First-principles data

one O atom on free-standing monolayer h-BN with a single B vacancy whose 3 rim atoms are replaced by O by r2SCAN+rVV10 (remark: barely checked against measurements) → binding energy (at its deepest site, against the free atom, positive if bound) 1.70 eV, energy relative to ½ O2 (at its deepest site) 1.10 eV, energy relative to an adatom on the pristine sheet (at its deepest site) -0.16 eV
tetragonal O3SrTi (I4/mcm, #140), Al substituting for Ti, net spin 1 μB at charge 0 and 0 μB at charge -1 by DD-r2SCAN (remark: one charge is never the lowest (negative U); depends on the cell's size; may include a distortion of the host itself) → mass-weighted displacement ΔQ between the charge states (0/-1) 3.09 amu^½ Å, largest displacement of an atom between the charge states (0/-1) 0.17 Å
bare (010) β-Ga2O3, surface O atom (bonded to 3 Ga; level with the adsorbate-free surface's top heavy atom) beside reacted Si2Cl6 (split into Cl4Si2 (on O) and 2 × Cl (on Ga)), coverage 0.73 per nm² by r2SCAN+rVV10 (remark: the surface is metastable, as it has a lower form; other products may be lower) → shortest bond length O-Ga 1.83 Å, longest bond length O-Ga 2.08 Å
low-density non-crystalline InGaZnO4 (mass density 5.53 g/cm³), O atom (neighbours Ga at 1.82 Å (which has 4 O), Zn at 1.89 Å (4 O), Zn at 1.90 Å (5 O)), defect-free, quenched sample 6, 1 eV broadening, energy scale calibrated to ZnO's measured peak by r2SCAN with half a core hole (remark: not checked against measurements; a learned potential made the glass) → peak cross-section of the O K-edge absorption (1st of 2 peaks) 1.16 Mb, peak cross-section of the O K-edge absorption (2nd of 2 peaks) 0.50 Mb
amorphous ternary oxide containing gallium and zinc in a mole ratio of 1 to 1, O atom (bonded to 2 Ga and 1 Zn; 2.79 Å from the defect) at an O vacancy (charge 0; the missing O was bonded to 2 Ga and 1 Zn; nearest metals Ga at 1.2 Å, Ga at 1.6 Å, Zn at 2.1 Å, Zn at 2.8 Å and Ga at 3.2 Å) by HSE06 on r2SCAN geometries (remark: such values missed their lab check; a learned potential made the glass) → quadrupole coupling C_Q of ¹⁷O 4.57 MHz
amorphous ternary oxide containing gallium and zinc in a mole ratio of 2 to 1, O atom (bonded to 3 Ga; 2.64 Å from the defect) (the lower in coupling of 2 such) at an O vacancy holding one H (charge +1; as H on metal; the missing O was bonded to 2 Ga and 1 Zn; nearest metals Zn at 1.7 Å, Ga at 1.8 Å, Ga at 3.1 Å, Ga at 3.3 Å and Ga at 3.3 Å) by HSE06 on r2SCAN geometries (remark: such values missed their lab check; a learned potential made the glass) → quadrupole coupling C_Q of ¹⁷O 4.74 MHz
vacancy-mediated diffusion of substitutional Nb paired with a vacancy on the Al sublattice along the Σ3 (112)[1-10] symmetric tilt boundary of CsCl-type IrAl by DFT-PBEsol (remark: not checked against measurements; a path might leave an antisite behind) → migration barrier (along [1-10]) 2.88 eV, migration barrier in the easiest direction minus the bulk's -0.93 eV, migration barrier in the easiest direction minus the bulk's, plus the segregation energy -1.44 eV
H-saturated diamond(100)-(2×1) (one H per dimer atom) bearing 4.0 adsorbed HCl per nm², removal of one surface atom as CH2(g), 1.01 nm² cell by r2SCAN+rVV10 (remark: not checked against measurements; a rebuilt layer, which a real surface needn't reach; an upper bound) → removal energy (at the easiest site found, with any ligands taken from the surface) 5.95 eV
SiMe3(NMe2) adsorbed on fluorinated hexagonal La2O3(0001), with 15.0 F per nm², coverage 0.83 per nm², intact by rev-vdW-DF2//r2SCAN+rVV10 (remark: not checked against measurements; one of several forms of this termination; the surface is metastable, as it has a lower form) → adsorption energy (negative if bound) -1.01 eV
AsGa (F-43m, #216), P_As substitutional defect at a 30° Shockley partial with As core, Burgers vector 1/6⟨112⟩, line along ⟨110⟩, glide plane (111), core structure: glide set, with its core atoms paired along the line, one defect per 16.0 Å of line by dielectric-dependent r2SCAN hybrid on r2SCAN geometries (remark: the same calculation in r2SCAN missed its lab check in Si) → binding energy to the dislocation (positive if they attract, charge 0) 0.11 eV
bare Mo(110) surface, C atom (in C14H20HfO; bonded to 3 C, and to Mo of the surface) of reacted Hf(MeCp)2Me(OMe) (rearranged), coverage 0.65 per nm² by r2SCAN+rVV10 (remark: other products may be lower) → shortest bond length C-C 1.45 Å, longest bond length C-C 1.50 Å, bond length C-Mo (to the surface) 2.31 Å, height above the adsorbate-free surface's top heavy atom 2.4 Å
HfO2/SiO2 gate stack on Si(001), Hf atom (bonded to 5 O at 1.89 to 2.20 Å; 2.8 Å into the amorphous HfO2 from the SiO2/HfO2 interface nearest the channel's lower face) in a stack by DFT-HSE06 (remark: one small model of the interface) → intrinsic-atomic-orbital (IAO) charge of Hf (ground state) 1.59 e
6-atom manganese cluster on the (100) surface of copper, lowest form found, unreacted with the surface by r2SCAN+rVV10 (remark: this method missed its lab check; a larger cell may hold a lower, longer shape) → binding energy per atom against isolated adatoms (positive if bound) 0.33 eV, energy to detach one atom as an isolated adatom 0.55 eV, binding energy per atom against free atoms (positive if bound) 3.15 eV, energy to split into adsorbed clusters of 4 and 2 atoms 0.65 eV, energy to split into adsorbed clusters of 3 and 3 atoms 0.77 eV
Si(100)-2×1 fully covered by H-Si-Si-H dimers, one impact of a neutral 5 eV H atom, incident along the normal, on a line that passes 1.92 Å from Si 1.2 Å below the top and 0.14 Å from Si 2.5 Å below the top, slab at 0 K, depths below the host's highest atom, negative above it by r2SCAN molecular dynamics (remark: one trajectory, not a mean) → kinetic energy of the projectile (at 0.3 fs) 5.05 eV, kinetic energy of the projectile (at 2.3 fs) 5.08 eV, kinetic energy of the projectile (at 4.3 fs) 5.13 eV, kinetic energy of the projectile (at 6.3 fs) 5.22 eV, kinetic energy of the projectile (at 8.3 fs) 5.36 eV, kinetic energy of the projectile (at 10.3 fs) 5.37 eV
gaseous W(OOH)Br4 by ωB97X-D3(BJ) → dipole moment 1.59 D
silicon-rich amorphous SiN:H network in which H makes up 13% of the atoms (Si52N56H16 cell), reaction Si-Si + H2 → Si-H + H-Si of one molecule with one Si-Si bond, at one 2.43 Å bond picked as typical, with the attacked Si bonded to 1 H, 2 N and 1 Si, and the leaving Si to 3 N and 1 Si at angles of 91°, 98° and 145° to the bond by rev-vdW-DF2 on r2SCAN+rVV10 geometries (remark: the same calculation in r2SCAN+rVV10 missed its lab check on reaction energies; the glass is a bond-switching model) → reaction energy (from the free gas and the empty glass, negative if favourable) 0.27 eV
ferroelectric orthorhombic HfO2, Ti substituting for Hf, charge -1, spin 1/2, about C1 symmetry, nucleus: O with 2 Hf at 2.01 to 2.10 Å and 1 Ti at 2.11 Å, 2.11 Å from the atom with the most spin by DFT-HSE06 (remark: the electron may be partly the host's own) → isotropic ¹⁷O hyperfine coupling a 3.07 MHz, axial ¹⁷O hyperfine coupling b (A∥ = a + 2b) -1.46 MHz, quadrupole coupling eQVzz/h of ¹⁷O 1.80 MHz, field-gradient asymmetry η 0.65, net spin on the atom (in its Voronoi cell) 0.011 electrons, net p spin on the atom (in its PAW sphere) -0.002 electrons
alpha-GaN, W substituting for Ga, charge +1, 2 unpaired electrons, no free-carrier scattering, 1e20 defects/cm³, averaged over directions by HSE06 (partly with r2SCAN force constants) + T-matrix and Boltzmann transport (remark: the same calculation in r2SCAN missed its lab check on dopants that give free carriers; the defect's scattering is probably a little low; leaves out scattering by the defect's spin or reorientation; from a small supercell, whose images affect the defect strongly) → lattice thermal conductivity at 200 K 131 W/(m K), lattice thermal conductivity at 400 K 78.3 W/(m K), lattice thermal conductivity at 600 K 58.0 W/(m K)
aqueous HF2⁻-induced Si–Si bond cleavage in Si(OH)3–SiH2CH3, a cluster model for Si:C, 3 further explicit waters, etchant at 1 mol/L, associative path by B3LYP-D4/C-PCM (remark: this method missed its lab check) → Gibbs energy rise at 25 °C (between the two points that set ωB97M-V's barrier) 113.6 kJ/mol
the reaction RuCp2* → Ru(Cp)* + (Cp)* on Ru(10-15) precovered with 8.9 O per nm², 1.69 nm² cell by harmonic transition-state theory on rev-vdW-DF2 (remark: this method missed its lab check on clean surfaces' barriers; the layer rearranges into a higher form than its reference, and a lower one may exist; an adsorbate's ring lies on the surface, and has nearly left its metal; the layer has a lower arrangement that the search missed; the search may have missed a lower arrangement of the layer; may be too fast, as any rise to the separated fragments isn't counted) → log10 of the forward rate constant in s⁻¹ (200 °C) 9.1, log10 of the forward rate constant in s⁻¹ (300 °C) 9.9, log10 of the forward rate constant in s⁻¹ (400 °C) 10.5
AlNb3 (Pm-3n, #223), isolated 1.01 nm thick (110) slab, 11 atomic layers, both faces Nb-terminated and cut 0.92 Å above the next Al layer by PBEsol on rescaled r2SCAN geometries (remark: functionals differ widely on its moments) → largest atomic magnetic moment 0.00 μB
alpha-cristobalite SiO2 (101) surface carrying 4.9 × 10¹⁴ single silanols/cm², band of the O-H stretch of OH bonded to Hf (the 3rd highest in wavenumber of 3 such; one mode per cell) at the reacting site after the step O-Hf(NEtMe)(OH)2* + H2O → O-Hf(OH)3* + HNEtMe (earlier: Hf(NEtMe)4 binds at O-H and loses NEtMe as HNEtMe, then H2O replaces the grafted group's NEtMe with OH, releasing HNEtMe (twice)), 1.6 nm² cell by DFT-PBEsol (remark: not checked against measurements; the product may have lower forms; rough, from few k-points) → infrared intensity (per cell, summed over both in-plane directions) 45 km/mol
C diffusion along the coincidence interface of Mo(110) with Si-terminated 3C-SiC(111), matched at 6:5 surface cells, rotated by 19.5°, SiC strained by 2.3% and 0.2% by DFT-PBEsol (remark: the same calculation in r2SCAN missed its lab check; an idealized interface) → energy of the substitutional C above the most stable state of C there 1.07 eV, energy of the interstitial C above the most stable state of C there 0.00 eV
W substituting for Ga, with F added, near the a-HfO2/a-InGaZnO4 interface, 1.4 Å into the amorphous InGaZnO4 from interface 1 by HISS (remark: one site in one model; includes a wider rearrangement of the stack; not checked against measurements) → passivation reaction energy (negative if exothermic) exchanging atoms with F2 molecules (Fermi level at mid-gap of amorphous InGaZnO4) -1.20 eV, passivation reaction energy (negative if exothermic) from HF, releasing 1/2 H2 (Fermi level at mid-gap of amorphous InGaZnO4) 1.85 eV
single Re atom on freestanding h-BN monolayer with a 21.8° tilt grain boundary of pentagon-heptagon (5-7) pairs containing N-N bonds by rev-vdW-DF2 on r2SCAN+rVV10 geometries (remark: not checked against measurements; the saddle is unconfirmed; assumes that the spin changes freely) → barrier to pass through the sheet from its deepest site 2.99 eV
zinc-blende InSb, Pb substituting for In by HSE06 + a hydrogenic model with r2SCAN's band mass (remark: an unsure finite-size correction; spin-orbit coupling matters here, and is left out; this method missed its lab check) → transition level above valence band (+1/0) 0.36 eV, transition level below conduction band (+1/0) 0.00 eV
HfO4Zr (Pc, #7), S substituting for O, on the O site with 2 Hf + 1 Zr neighbours at a mean 2.11 Å, net spin 1 μB at charge +3 and 0 μB at charge +2, in a metastable form at charge +2 by DD-r2SCAN (remark: one charge is never the lowest (negative U); the carrier changes its orbital on the way; from an extrapolated curve; such barriers missed their lab check, and real ones can be far lower) → classical capture barrier from the configuration-coordinate curves (electron capture at charge +3) 1.55 eV
aqueous-phase scission of the titanium–oxygen bond in Ti(OH)2F-OTi(OH)3 (a molecular model for TiO2) by the F⁻ ion, 3 further explicit waters, etchant at 1 mol/L, a path on which the metal first binds the new group by PBE0-D3(BJ)/SMD//B3LYP-D4 (remark: this method missed its lab check; includes the metal's uptake of water; the metal may hold too few waters; forms with a further bridge, which can be much lower, were left out) → Gibbs energy of the reactant complex relative to the separated reactants (25 °C) 1.1 kJ/mol, Gibbs energy of the first transition state relative to the separated reactants (Ti-F forms, 25 °C) 19.3 kJ/mol, Gibbs energy of the second intermediate relative to the separated reactants (with the bond whole and a new group other than water on the metal, 25 °C) -2.8 kJ/mol
amorphous ternary oxide containing indium and zinc in a mole ratio of 2 to 1, O atom (bonded to 4 In and 1 Zn; to 3 In and 1 Zn without the defect; 3.93 Å from the defect) at interstitial H (charge -1; as a hydroxyl; nearest metals In at 2.6 Å, In at 2.8 Å, In at 2.8 Å, In at 2.8 Å and In at 3.2 Å) by HSE06 on r2SCAN geometries (remark: such values missed their lab check; a learned potential made the glass; it may ionize in a larger cell; metals trap two of the electrons, and in HSE06 such forms are almost never as stable as charge +1; includes a lasting rearrangement of the glass) → quadrupole coupling C_Q of ¹⁷O 2.17 MHz
a-In–Ga–Zn–O with cation ratio In:Ga:Zn = 2:3:1, Ga atom (neighbours O at 1.84, 1.85 and 1.86 Å; H at 1.56 Å; nearest metal Ga at 3.13 Å; 1.56 Å from the defect) at an O vacancy holding two H (charge 0; as two H on metals; the missing O was bonded to 1 In and 2 Ga; nearest metals Ga at 2.0 Å, In at 2.1 Å, Ga at 2.5 Å, In at 3.0 Å and Ga at 3.4 Å) by LAK ΔSCF on r2SCAN geometries (remark: not checked against measurements; a learned potential made the glass) → core-level Ga 2p binding-energy shift (relative to its element's mean in the defect-free film) -0.42 eV
zinc-blende SiGe (F-43m), Ir on Si's site, an ordered alloy, charge 0, spin 1/2, about C3v symmetry, nucleus: Si with 4 Ge at 2.40 Å, 7.93 Å from the atom with the most spin, mean of 3 alike by DD-PBE0 on HSE06 geometries → net spin on the atom (in its Voronoi cell) 0.009 electrons
α-Al2O3 (R-3c), Cl on O's site next to Cl on O's site, in its lowest form at each charge by DFT-r2SCAN (remark: not checked against measurements) → relaxation volume (charge +2, Fermi level at the valence band top) 25.5 Å³, relaxation volume (charge +2, Fermi level at the conduction band bottom) 41.4 Å³, slope of the formation energy with tensile biaxial strain in the (001) plane (charge +2, Fermi level at the valence band top) -392 meV/%, slope of the formation energy with tensile strain under uniaxial stress along [100] (charge +2, Fermi level at the valence band top, minimum over orientations) -167 meV/%, slope of the formation energy with tensile strain under uniaxial stress along [100] (charge +2, Fermi level at the valence band top, maximum over orientations) -118 meV/%